tetragonal Ta3Ru8Sn5 (space group P4/mmm), compare: mixture
functional: PBEsol against the same mixture relaxed again
PBEsol decomposition energy ΔE_decomp (compound minus competing-phase mixture): 32 meV per atom

monoclinic Ca4Hf3Ta2N10 (space group C2/m), compare: mixture
functional: PBEsol against the same mixture relaxed again
PBEsol decomposition energy ΔE_decomp (compound minus competing-phase mixture): 31 meV per atom

orthorhombic PbB2O4 (space group Pbcn), compare: mixture
functional: PBEsol against the same mixture relaxed again
PBEsol decomposition energy ΔE_decomp (compound minus competing-phase mixture): 53 meV per atom

monoclinic TiNb7N12 (space group Pm), compare: mixture
functional: PBEsol against the same mixture relaxed again
PBEsol decomposition energy ΔE_decomp (compound minus competing-phase mixture): 51 meV per atom

RbMoO3 (space group Pm-3m), compare: mixture
functional: PBEsol against the same mixture relaxed again
PBEsol decomposition energy ΔE_decomp (compound minus competing-phase mixture): 58 meV per atom

monoclinic SrY2Zr6N9 (space group C2/m), compare: mixture
functional: PBEsol against the same mixture relaxed again
PBEsol decomposition energy ΔE_decomp (compound minus competing-phase mixture): 20 meV per atom

hexagonal Fe3GaTe2 (space group P63/mmc), compare: mixture
functional: PBEsol against the same mixture relaxed again
PBEsol decomposition energy ΔE_decomp (compound minus competing-phase mixture): -27 meV per atom

tetragonal LaBiO (space group P4/nmm), compare: mixture
functional: PBEsol against the same mixture relaxed again
PBEsol decomposition energy ΔE_decomp (compound minus competing-phase mixture): 23 meV per atom

monoclinic K2BeSiS4 (space group P2/c), compare: mixture
functional: PBEsol against the same mixture relaxed again
PBEsol decomposition energy ΔE_decomp (compound minus competing-phase mixture): 11 meV per atom

La3AlC (space group Pm-3m), compare: mixture
functional: PBEsol against the same mixture
PBEsol decomposition energy ΔE_decomp (compound minus competing-phase mixture): 76 meV per atom

orthorhombic YIrSi (space group Pnma), compare: mixture
functional: PBEsol against the same mixture relaxed again
PBEsol decomposition energy ΔE_decomp (compound minus competing-phase mixture): -36 meV per atom

trigonal Ba13Au14Bi14 (space group P-3), compare: mixture
functional: PBEsol against the same mixture relaxed again
PBEsol decomposition energy ΔE_decomp (compound minus competing-phase mixture): 34 meV per atom

Pb2Sc5Zr2N6 (space group P63/mmc), compare: mixture
functional: PBEsol against the same mixture relaxed again
PBEsol decomposition energy ΔE_decomp (compound minus competing-phase mixture): 67 meV per atom

monoclinic Al2Si2O7 (space group P21/c), compare: mixture
functional: PBEsol against the same mixture relaxed again
PBEsol decomposition energy ΔE_decomp (compound minus competing-phase mixture): 48 meV per atom

triclinic Ca18Mg5PtO24 (space group P-1), compare: mixture
functional: PBEsol against the same mixture relaxed again
PBEsol decomposition energy ΔE_decomp (compound minus competing-phase mixture): 97 meV per atom